{"formula": "one Cl atom replacing one O atom in amorphous In-Ga-Zn oxide (In:Ga:Zn atomic ratio 2:3:1)", "case": "O site whose first shell was Ga (1.88, 2.02 Å), Zn (2.12 Å) and In (2.22 Å), electron chemical potential at the CBM, atomic chemical potentials set by ½Cl2 and ½O2", "xc": "HISS", "remark": "a learned potential made the glass; not checked against measurements; one site in one model; includes a lasting rearrangement of the glass", "E_form, charge state +1 [eV]": 2.42}